Calculated properties

When Cs4Sc4AsP7S28 (P1) is calculated with HSEsol, the calculated band gap E$_g$ is 2.97 eV.